DFT results

* TaNbN2 in P4/mmm: vdW-DF-cx formation energy -1.34 eV/atom
* Sc2InAlN4 in R-3m: LAK (remark: doubtful: it includes the strain energy of another functional's geometry) formation energy -1.27 eV/atom